{"compound": "Sc on Hf's site near the interface of monoclinic HfO2(001) on amorphous SiO2", "system": "m-HfO₂, 1.1 Å from interface 2, 7×O coordination", "method": "HISS", "remark": "one site in one model; involves a charge at which the stack's own anions bond to each other; the same calculation in HSE06 missed its lab check", "trap energy above the monoclinic HfO₂ valence band, +1/-1 transition [eV]": 1.80}